Calculated properties

Formula & System & Theory & Remark & ¹⁷O QCC (C_Q) [MHz] & EFG asymmetry parameter η \\
\hline
amorphous InGaZnO4 (cooled at 3 K/ps) & O atom (bonded to 2 In and 2 Zn; 3.71 Å from the defect) at interstitial H (charge -1; as H on metal; nearest metals In at 1.7 Å, Zn at 2.5 Å, Ga at 2.7 Å, Ga at 2.7 Å and Ga at 3.6 Å) & r2SCAN & such values missed their lab check; a learned potential made the glass; usually not the lowest form at this charge; includes a lasting rearrangement of the glass & -4.57 & 0.57 \\